Computed values

| Formula | Symmetry | Functional | Result |
|---|---|---|---|
| KBiSTe | R3m | SevenNet-0 (machine-learned potential) | shear modulus (Hill average) 11.25 GPa; Young's modulus (Hill average) 29.67 GPa; elastic constant C11 44.73 GPa; elastic constant C12 21.29 GPa; elastic constant C13 18.98 GPa; elastic constant C33 38.59 GPa |
| NbAlW2Ru4Co8 | I4mm | SevenNet-l3i5 (machine-learned potential) | shear modulus (Hill average) 60.52 GPa; Young's modulus (Hill average) 167.2 GPa; elastic constant C11 323.1 GPa; elastic constant C12 133.7 GPa; elastic constant C13 240.6 GPa; elastic constant C33 323.2 GPa |
| NiCu7 | I4/mmm | EAM (force field) | shear modulus (Hill average) 54.07 GPa; Young's modulus (Hill average) 143.2 GPa; elastic constant C11 174.1 GPa; elastic constant C12 116.9 GPa; elastic constant C13 116.8 GPa; elastic constant C33 173.7 GPa |
| intermetallic Ir7Sn | Fm-3m | PBEsol | shear modulus (Hill average) 181.8 GPa; Young's modulus (Hill average) 462.7 GPa; elastic constant C11 533.9 GPa; elastic constant C12 242.1 GPa; elastic constant C44 210.5 GPa; Poisson's ratio (Hill average) 0.273 |
| intermetallic RuCo5 | P-62m | MACE-MPA-0 (machine-learned potential) | shear modulus (Hill average) 99.73 GPa; Young's modulus (Hill average) 257.6 GPa; elastic constant C11 349.4 GPa; elastic constant C12 149.2 GPa; elastic constant C13 115.9 GPa; elastic constant C33 392.3 GPa |
| Ca2SSe | I-42d | r2SCAN | shear modulus (Hill average) 6.68 GPa; Young's modulus (Hill average) 18.94 GPa; elastic constant C11 42.48 GPa; elastic constant C12 36.51 GPa; elastic constant C13 36.50 GPa |
| MgHf4InC2 (magnesium hafnium indium carbide) | P-6m2 | PET-OMat-S (machine-learned potential) | shear modulus (Hill average) 65.81 GPa; Young's modulus (Hill average) 164.7 GPa; elastic constant C11 244.7 GPa; elastic constant C12 64.34 GPa; elastic constant C13 46.68 GPa; elastic constant C33 197.3 GPa |
| SnCdS2 (tin cadmium sulfide) | P-3m1 | PBEsol | shear modulus (Hill average) 26.59 GPa; Young's modulus (Hill average) 70.85 GPa; elastic constant C11 98.49 GPa; elastic constant C12 49.36 GPa; elastic constant C13 51.10 GPa; elastic constant C33 141.6 GPa |
| Au2ZnSiSe2Te2 | C2 | PBEsol | shear modulus (Hill average) 14.30 GPa; Young's modulus (Hill average) 38.32 GPa; Poisson's ratio (Hill average) 0.339; longitudinal speed of sound in a polycrystal 2.850 km/s; transverse speed of sound in a polycrystal 1.405 km/s |
| Ti2Pd2GeSi | Pmc2_1 | PET-OMat-S (machine-learned potential) | shear modulus (Hill average) 69.90 GPa; Young's modulus (Hill average) 182.4 GPa; Poisson's ratio (Hill average) 0.305; longitudinal speed of sound in a polycrystal 5.810 km/s; transverse speed of sound in a polycrystal 3.078 km/s; elastic Debye temperature 412.1 K |
| Mg3Cu4Al | I4/mmm | PET-OMat-S (machine-learned potential) | shear modulus (Hill average) 41.89 GPa; Young's modulus (Hill average) 106.8 GPa; elastic constant C11 156.4 GPa; elastic constant C12 16.73 GPa; elastic constant C13 65.60 GPa; elastic constant C33 103.5 GPa |
| Ba2AuO2Br | R-3m | PBEsol | shear modulus (Hill average) 13.62 GPa; Young's modulus (Hill average) 37.12 GPa; elastic constant C11 70.00 GPa; elastic constant C12 40.54 GPa; elastic constant C13 30.66 GPa |
| NbFeBC | P4/nmm | MACE-MPA-0 (machine-learned potential) | shear modulus (Hill average) 86.28 GPa; Young's modulus (Hill average) 225.2 GPa; elastic constant C11 288.0 GPa; elastic constant C12 207.9 GPa; elastic constant C13 90.33 GPa; elastic constant C33 382.9 GPa |
| Cu4P3S4 | P-1 | PET-OMAD-S (machine-learned potential) | shear modulus (Hill average) 28.03 GPa; Young's modulus (Hill average) 71.31 GPa; Poisson's ratio (Hill average) 0.272; longitudinal speed of sound in a polycrystal 4.701 km/s; transverse speed of sound in a polycrystal 2.631 km/s; elastic Debye temperature 334.4 K |
| PbPtO4 (lead platinum oxide) | P2/m | WC | shear modulus (Hill average) 46.26 GPa; Young's modulus (Hill average) 123.8 GPa; Poisson's ratio (Hill average) 0.338; longitudinal speed of sound in a polycrystal 4.267 km/s; transverse speed of sound in a polycrystal 2.112 km/s; elastic Debye temperature 304.6 K |
| Hf6InGaN | P3m1 | PET-OMat-S (machine-learned potential) | shear modulus (Hill average) 55.77 GPa; Young's modulus (Hill average) 145.2 GPa; elastic constant C11 201.6 GPa; elastic constant C12 90.28 GPa; elastic constant C13 77.94 GPa; elastic constant C33 202.2 GPa |